Simulation summary

crystal, space group, case, method, remark, result, measured
Sc4Mg3Ag3, P4/nmm, -, r2SCAN, the magnetic order is undecided, net magnetic moment 0.0 μB per atom, -
Cr3As7, Im-3m, "double counting: fixed, bands: pbesol, kelvin: 600", "PBEsol+DMFT at 600 K with a fixed double counting, paramagnetic", -, "paramagnet's gap by DMFT 0.0 eV; mass enhancement by DMFT 1.37; electronic heat capacity coefficient γ by DMFT, per formula unit 47.1 mJ/(mol K²); paramagnet's largest lasting local moment along one axis by DMFT 0.55 μB; largest instantaneous local moment along one axis by DMFT 2.00 μB", -
Zn4SnO5, Pca21, -, r2SCAN+rVV10, -, net magnetic moment 0.0 μB per atom, -
CuNiF7, C2/c, -, r2SCAN, -, volume 13 Å³ per atom, -
ZrMoO4, P21/c, -, r2SCAN, -, formation energy -2.9 eV per atom, -
AuTaSe, P2/m, -, r2SCAN+rVV10, -, largest atomic moment 0.61 μB; magnetisation 0.00 T; size of the spin polarisation at Fermi level 0.00 %; lead of parallel spins over the best other order -49 meV per magnetic atom, -
FeGeF7, P21/c, -, r2SCAN+U+rVV10, -, density 3.79 g/cm³; energy above competing phases 15 meV/atom, -
NiV2O6 (nickel metavanadate), P21/c, -, r2SCAN, -, formation energy -2.2 eV per atom, -
PtInSi2, P21/m, -, r2SCAN, -, density 8.02 g/cm³; energy above competing phases 52 meV/atom; cohesive energy 4.70 eV/atom; states at Fermi level 0.26 per eV per atom, -
CaMg7V6O14, R-3, -, r2SCAN+U, -, bulk modulus 168 GPa, -
ScCr2Zn, P4/nmm, compare: mixture, LDA, -, volume in LDA 13.75 Å³ per atom; formation energy in LDA -0.048 eV per atom; largest moment on an atom in LDA 0.00 μB, -
BaReO3(10-10) surface, P63/mmc, -, r2SCAN, -, surface energy 1.3 J/m², -
TiSi3, Cmcm, -, r2SCAN, -, volume 15 Å³ per atom, -
SrLa2ZnO5, C2/m, -, r2SCAN, -, density 6.10 g/cm³; energy above competing phases 24 meV/atom; cohesive energy 5.87 eV/atom, -
Ge3MoN4, P-6m2, -, r2SCAN, -, net magnetic moment 0.0 μB per atom, -
Li3CoMnAlMo2O8, C222, -, r2SCAN+U, -, bulk modulus 154 GPa, -
NbCoP, Pnma, -, r2SCAN, -, net magnetic moment 0.3 μB per atom, -
LiTaNb2N4(100) surface, Pnnm, -, r2SCAN, -, work function 3.5 eV, -
Li6ZnV3O3H6F23, P3, -, HSE06, -, calculated least direct gap 4.97 eV; density 2.13 g/cm³; energy above competing phases 58 meV/atom, -
MnRu3(201) surface, Pmmn, -, r2SCAN, -, surface energy 2.6 J/m², -
CaY4Zn5, P4/mmm, -, the RPA on the bulk modulus (on r2SCAN's orbitals), -, bulk modulus by the RPA 58 GPa, -
h-BN, P63/mmc, -, the RPA on formation and cohesion (on r2SCAN's orbitals), -, formation energy by the RPA -1.30 eV per atom; cohesive energy by the RPA 6.48 eV per atom, "formation enthalpy = -254.4 kJ/mol (hexagonal, 298 K), cohesive energy = 6.6 eV per atom (hexagonal)"
Y7Mg2H10(105) surface, I4/mmm, -, r2SCAN, -, work function 3.1 eV, -
AuRuO2, P-421m, -, r2SCAN, -, density 10.91 g/cm³; energy above competing phases 77 meV/atom; cohesive energy 4.67 eV/atom; states at Fermi level 0.37 per eV per atom, -
Ta3O4N, P3c1, -, r2SCAN, -, net magnetic moment 0.0 μB per atom, -
AuInHfO5, P1, -, r2SCAN, -, formation energy -2.0 eV per atom, -
AgPt2S3, P42/mmc, -, r2SCAN, -, density 8.25 g/cm³; energy above competing phases 75 meV/atom; states at Fermi level 0.27 per eV per atom, -
Mg2Zr, I4/mmm, -, r2SCAN, -, formation energy 0.0 eV per atom, -
LiTaMnH6, F-43m, -, r2SCAN, -, shear modulus 57 GPa; Young's modulus 150 GPa, -
IrTeF7, P-1, -, r2SCAN+rVV10, -, net magnetic moment 0.0 μB per atom, -
CaLaMnC2(011) surface, Pnma, -, r2SCAN, -, surface energy 0.9 J/m², -
Ni16CoFe6Si7O40, Imm2, -, r2SCAN, -, calculated band gap 0.0 eV, -